Task: estimate the r²SCAN result for NbMoB2 (Amm2).
Answer: compression modulus 297 GPa

Task: estimate the r²SCAN result for TiMnGe (Pnma).
Answer: E_form -0.55 eV/atom